According to r²SCAN+rVV10 with HSE06 band edges, R-3m RbDyS2(11-20) on Fd-3m Si(100), fit 3 (remark: 4f levels left out) has a valence band lineup (RbDyS2 measured from Si) of -2.32 eV and a conduction band lineup (RbDyS2 measured from Si) of -0.296 eV.

According to r²SCAN+rVV10 with HSE06 band edges, Cmc21 Cs2Se3(010) on Fm-3m NaCl(100) has a valence band lineup (Cs2Se3 measured from NaCl) of 3.17 eV and a conduction band lineup (Cs2Se3 measured from NaCl) of -1.88 eV.

According to r²SCAN+rVV10 with HSE06 band edges, P63mc MgTe(11-20) on I4/mmm Tb2O2Te(102), fit 2 (remark: 4f levels left out) has a valence band lineup (MgTe measured from Tb2O2Te) of -0.432 eV and a conduction band lineup (MgTe measured from Tb2O2Te) of 0.916 eV.

According to r²SCAN+rVV10 with HSE06 band edges, tetragonal CdZnTe2 (100) [zincblende (110)] on tetragonal SrHBr (001) has a valence band lineup (CdZnTe2 measured from SrHBr) of 1.68 eV and a conduction band lineup (CdZnTe2 measured from SrHBr) of -1.57 eV.

According to r²SCAN+rVV10 with HSE06 band edges, Fm-3m LaN(100) on P-62m CaP(10-10) has a valence band lineup (LaN measured from CaP) of -0.799 eV and a conduction band lineup (LaN measured from CaP) of -1.18 eV.

According to r²SCAN+rVV10 with HSE06 band edges, Th3P4-type Th3Sb4 (110) on tetragonal SnO2 (100) has a valence band lineup (Th3Sb4 measured from SnO2) of 3.23 eV and a conduction band lineup (Th3Sb4 measured from SnO2) of 0.515 eV.

At the r²SCAN+rVV10 with HSE06 band edges level, GaSe (0001) (P63/mmc) on monoclinic Ta2O5 (110) shows a valence band lineup (GaSe measured from Ta2O5) of 1.36 eV and a conduction band lineup (GaSe measured from Ta2O5) of -1.54 eV.

At the r²SCAN+rVV10 with HSE06 band edges level, Cmc21 Bi2GeO5(100) on Pm-3m TlCl(100) shows a valence band lineup (Bi2GeO5 measured from TlCl) of -2.49 eV and a conduction band lineup (Bi2GeO5 measured from TlCl) of -1.23 eV.

According to r²SCAN+rVV10 with HSE06 band edges, Fm-3m CaO(100) on P42/mmc PtS(001), fit 2 has a valence band lineup (CaO measured from PtS) of -0.0451 eV and a conduction band lineup (CaO measured from PtS) of 3.70 eV.

At the r²SCAN+rVV10 with HSE06 band edges level, trigonal Rb2PtC2 (11-20) on rhombohedral Al2O3 (01-12) shows a valence band lineup (Rb2PtC2 measured from Al2O3) of 3.34 eV and a conduction band lineup (Rb2PtC2 measured from Al2O3) of -3.37 eV.

According to r²SCAN+rVV10 with HSE06 band edges, tetragonal SrWO4 (001) on tetragonal Si3Ge (110) [diamond structure (100)] has a valence band lineup (SrWO4 measured from Si3Ge) of -4.78 eV and a conduction band lineup (SrWO4 measured from Si3Ge) of 0.342 eV.

According to r²SCAN+rVV10 with HSE06 band edges, tetragonal Ba4As2O (110) on hexagonal CdSe (10-10), lattice match 2 has a valence band lineup (Ba4As2O measured from CdSe) of 1.71 eV and a conduction band lineup (Ba4As2O measured from CdSe) of 1.38 eV.

At the r²SCAN+rVV10 with HSE06 band edges level, Fm-3m LaN(100) on P63/mmc WS2(0001) shows a valence band lineup (LaN measured from WS2) of 0.667 eV and a conduction band lineup (LaN measured from WS2) of -0.195 eV.

At the r²SCAN+rVV10 with HSE06 band edges level, I-4 ZnGa2Se4(100) on Cm InGa3N4(010) [wurtzite (11-20)] shows a valence band lineup (ZnGa2Se4 measured from InGa3N4) of 0.221 eV and a conduction band lineup (ZnGa2Se4 measured from InGa3N4) of 0.461 eV.

At the r²SCAN+rVV10 with HSE06 band edges level, cubic InSb (111)B on rhombohedral Al2O3 (0001), lattice match 3 shows a valence band lineup (InSb measured from Al2O3) of 2.24 eV and a conduction band lineup (InSb measured from Al2O3) of -5.87 eV.

According to r²SCAN+rVV10 with HSE06 band edges, α-B6O (0001) on hexagonal WS2 (0001) has a valence band lineup (B6O measured from WS2) of -2.11 eV and a conduction band lineup (B6O measured from WS2) of -0.807 eV.